Calculated properties

Crystal  Case  Theory  Remark  Proportion of the valence-band-edge state localised in layer 6 from the bottom [%]  Conduction band edge E$_{c}$ at 0.56 of the Γ–K distance from the zone center, relative to the vacuum level on the upper side [eV]  Layer-resolved CBM weight (layer 1, numbered bottom to top) [%]  Layer-resolved CBM weight (layer 2, numbered bottom to top) [%]  Layer-resolved CBM weight (layer 3, numbered bottom to top) [%]  Layer-resolved CBM weight (layer 4, numbered bottom to top) [%]
6-layer stack of WSe$_{2}$ in AbA BcB CaC AbA CaC BcB stacking  site order: bottom to top, uppercase = anion  rev-vdW-DF2 with spin-orbit coupling  not checked against measurements  3  -4.094  23  34  23  11